Calculated properties

Formula  System  Functional  Remark  Initial-state Hf 4f binding-energy shift from the perfect crystal (one atom 2.3 Å from the defect's centre, the 3rd highest in value of 3 sorts there) [eV]  Initial-state Hf 4f binding-energy shift from the perfect crystal (one atom 2.3 Å from the defect's centre, the 2nd highest in value of 3 sorts there) [eV]  Initial-state Hf 4f binding-energy shift from the perfect crystal (one atom 2.3 Å from the defect's centre, the highest in value of 3 sorts there) [eV]  Initial-state Hf 4f binding-energy shift from the perfect crystal (one atom 2.8 Å from the defect's centre) [eV]
m-HfO$_2$  complex of a native O interstitial and a native O interstitial, in the q = -2 charge state  DFT-r2SCAN  such values missed their lab check, which had only other elements; the frozen core may make Hf's shifts 10 to 20% too large  -0.58  -0.40  -0.22  -0.16